First-principles data

transition-state theory on r2SCAN+rVV10 gives the reaction Si-O + H2O → Si-OH + H-O of one molecule with one Si-O bond in amorphous ZrSiO4 (at one 1.62 Å bond picked for a low product, with the attacked Si bonded to 4 O, and the leaving O to 1 Si and 2 Zr at angles of 90° and 171° to the bond) (remark: not checked against measurements; a learned potential made the glass; other bonds change too; the search is unsure in glasses with a metal; includes the molecule's move from another atom, where it may react more easily; the attacked bond doesn't fully break; a higher saddle may lie on the way; no tunnelling or back reaction) a log₁₀ k (k in s⁻¹, from the reactant complex, 400 °C) of 6.3 and a log₁₀ k (k in s⁻¹, from the reactant complex, 900 °C) of 9.1. RPBE//r2SCAN+rVV10 predicts that the etch step (*Si)(*SiH)2SiH + H2O(g) → (*SiH)2SiH(OH) + *SiH (H2O breaking the Si-Si back bond) on H-Si(110) surface with each top Si atom singly terminated (1.25 nm² cell) (remark: r2SCAN+rVV10 missed its lab check on barriers) has an Ea (from the adsorbed state) of 1.69 eV, a barrier height relative to the separated reactants of 1.73 eV, an energy barrier for the reverse reaction of 1.56 eV and an overall activation energy (maximum energy increase from any state to any subsequent state) of 1.73 eV. harmonic transition-state theory on rev-vdW-DF2 predicts that the reaction WF6* + BH2* → WF5* + BH2F* on W(110) (remark: this method missed its lab check on barriers; an adsorbed state has a lower form, perhaps behind a barrier; the path may rise further; only an estimate, as no saddle converged; further bonds break past the saddle) has a log10 of the site-normalized forward rate constant in s⁻¹ at unit coverages, 200 °C of 7.8, a log10 of the site-normalized forward rate constant in s⁻¹ at unit coverages, 300 °C of 8.4 and a log10 of the site-normalized forward rate constant in s⁻¹ at unit coverages, 400 °C of 8.9. rev-vdW-DF2 gives the elementary step SiClCH₃* → SiCH₃* + Cl* at the Ni/Si-terminated (111) surface of NiSi (remark: this method missed its lab check) a transition-state energy relative to the adsorbed reactant of 0.29 eV. r2SCAN-D4//ωB97X-D3(BJ) predicts that the homogeneous gas-phase protolytic reaction between Ga(C₂H₅)₃ and HCOOH producing Ga(C₂H₅)₂(HCOO) and C₂H₆ has a ΔH_rxn at 298 K of -172.8 kJ mol⁻¹. r²SCAN predicts that an In atom (bonded to 5 O; to 6 O without the defect; 2.35 Å from the defect) at an O vacancy (charge +2; the missing O was bonded to 1 In and 2 Ga; nearest metals Ga at 1.6 Å, Ga at 2.1 Å, In at 2.3 Å, In at 3.3 Å and Zn at 3.6 Å) in amorphous InGaZnO4 (cooled at 270 K/ps) (remark: such values missed their lab check, which had only other elements; a learned potential made the glass; includes a lasting rearrangement of the glass) has a ¹¹⁵In NMR quadrupolar coupling parameter C_Q of 160 MHz and an EFG asymmetry parameter η of 0.40. HSE06 predicts that fluorine incorporated in place of oxygen in an amorphous oxide of In, Ga and Zn in the atomic ratio 4:2:3 (at an O site originally bonded to Ga at 1.82 Å, Zn at 1.97 Å, Zn at 2.02 Å, In at 2.26 Å, Fermi level at the conduction band minimum, against ½F2 and ½O2) (remark: a learned potential made the glass; not checked against measurements; one site in one model) has a formation energy in charge state +1 of -0.82 eV and a formation energy in charge state -1 of 1.00 eV. ωB97M-V//ωB97X-D3(BJ) gives the gas-phase dissociative electron attachment e⁻ + Nb(vinyl)F4 → NbF4⁻ + C2H3 (remark: not checked against measurements) a thermochemical threshold Eth(0 K) of 1.01 eV. r²SCAN gives Ge on Al's site in wurtzite AlN (P63mc) (charge -1) an off-center displacement of Ge of 0.08 Å. r2SCAN-D4/SMD//B3LYP-D4 with 12 explicit outer waters predicts that [GaF₅(H₂O)]²⁻(aq) + F⁻(aq) ⇌ [GaF₆]³⁻(aq) + H₂O (remark: the same calculation in ωB97M-V/SMD missed its lab check; the method's mean absolute error on like measurements is 1.9 log units) has a log10 of the association constant at 25 °C of 0.2. r2SCAN+rVV10 predicts that a vacuum-separated HfO₂ (110) slab containing 8 cation planes and constructed from the non-centrosymmetric orthorhombic structure (space group Pca2_1) (polar axis c, with 5 H2O taken up on each face per 36 Å² cell) (remark: not checked against measurements; some molecules are loosely bound and turn easily; sensitive to the arrangement of H) has a cation layer 1–2 spacing (numbering from the higher-E_vac side) of 1.583 Å, a cation layer 2–3 spacing (numbering from the higher-E_vac side) of 2.029 Å, a cation layer 3–4 spacing (numbering from the higher-E_vac side) of 1.590 Å, a cation layer 4–5 spacing (numbering from the higher-E_vac side) of 2.034 Å, a cation layer 5–6 spacing (numbering from the higher-E_vac side) of 1.591 Å and a cation layer 6–7 spacing (numbering from the higher-E_vac side) of 2.026 Å. r²SCAN predicts that Hf₃AlN (hafnium aluminum nitride) (Cmcm) (axes a < c < b) has a unit cell dimension a of 3.307 Å, a b of 11.351 Å and a unit-cell edge length c of 8.853 Å. ωB97M-V//PBE0-D3(BJ) predicts that the gas-phase reaction BH2(OiPr) → BH3 + Me2CO (remark: not checked against measurements; the saddle lies below the separated products) has an enthalpy of activation at 298 K (one step) of 182.5 kJ mol⁻¹, a one-step activation free energy at 298 K and 1 bar of 178 kJ mol⁻¹, a one-step activation free energy at 500 K and 1 bar of 174 kJ mol⁻¹ and a one-step activation free energy at 700 K and 1 bar of 171 kJ mol⁻¹. r²SCAN predicts that a Zn atom (bonded to 4 O; 3.96 Å from the defect) at interstitial H (charge -1; as H on metal; nearest metals Zn at 1.6 Å, Zn at 1.8 Å, Zn at 2.8 Å, Zn at 3.2 Å and Ga at 3.3 Å) in amorphous ternary oxide containing gallium and zinc in a mole ratio of 1 to 2 (remark: such values missed their lab check; a learned potential made the glass; usually not the lowest form at this charge; includes a lasting rearrangement of the glass) has a ⁶⁷Zn quadrupole coupling constant (C_Q) of 15.5 MHz and an EFG asymmetry parameter η of 0.36. optB88-vdW on rev-vdW-DF2 geometries predicts that an ordered monolayer of the thiol C12H23F3S (R-SH → RS* + ½ H2, R = 12,12,12-trifluorododecyl) on bare Cu(111) (4.55 molecules per nm², 1 per cell) (remark: not checked against measurements; noisy by about 0.05 eV) has a bare-substrate work function of 5.09 eV. scalar-relativistic PBE0 predicts that an isolated Ar⁰–Ge⁰ atom pair (lowest electronic state found, relative to the separate atoms) (remark: not checked against measurements) has an interaction energy at a separation of 0.5 Å of 1121.1 eV, an interaction energy at a separation of 0.6 Å of 607.4 eV, an interaction energy at a separation of 0.7 Å of 355.8 eV, an interaction energy at a separation of 0.8 Å of 224.4 eV, an interaction energy at a separation of 0.9 Å of 148.4 eV and an interaction energy at a separation of 1 Å of 100.0 eV.